Simulation summary

- CoGaGe2 (Cmcm), dilute Bi solute: r2SCAN Bi solution enthalpy 1.63 eV, solution energy of Bi at the solubility limit 1.63 eV, volume change per Bi solute atom 15.7 Å^3
- FeCo10B3 (Fm-3m), dilute Bi impurity: r2SCAN Bi solution enthalpy 1.50 eV, solution energy of Bi at the solubility limit 1.50 eV, volume change per Bi solute atom 9.7 Å^3
- C49-TiSi2, dilute Bi impurity: r2SCAN Bi solution enthalpy 2.92 eV, solution energy of Bi at the solubility limit 2.92 eV, volume change per Bi solute atom 15.8 Å^3
- Co2N (Pnnm), dilute Bi impurity: r2SCAN Bi solution enthalpy 4.37 eV, solution energy of Bi at the solubility limit 4.37 eV, volume change per Bi solute atom 18.8 Å^3